Computed values

r2SCAN+rVV10 predicts that TlLaSeS (space group R3m) has a conduction-band effective mass of 1.60 m0.

r2SCAN+U+rVV10 gives MnHCl<sub>3</sub> (space group P-1) a conduction-band effective mass of 2.50 m0.

r2SCAN+rVV10 predicts that the thallium phosphide TlP<sub>2</sub> (space group P2<sub>1</sub>/c) has a conduction-band effective mass of 0.52 m0.

r2SCAN predicts that the rubidium cadmium fluoride RbCdF<sub>3</sub> (space group R-3c) has a conduction-band effective mass of 0.46 m0.